- Si$_2$Cl$_6$ adsorbed on Ni-terminated δ-Ni$_2$Si(100) (axes b < a < c) precovered with 3.8 CO per nm², slab area 1.05 × 10⁻¹⁴ cm² per cell: rev-vdW-DF2 longest Cl–Si bond in the adsorbed species 2.06 Å, adsorbate Si–Si bond length 2.37 Å
- SiCl$_4$ on I-covered, Si-terminated TiSi$_2$(111) (C54 phase, I coverage 5.9 nm⁻²), slab area 1.36 × 10⁻¹⁴ cm² per cell: rev-vdW-DF2 (remark: the layer has a lower arrangement that the search missed) longest Cl–Si bond in the adsorbed species 2.04 Å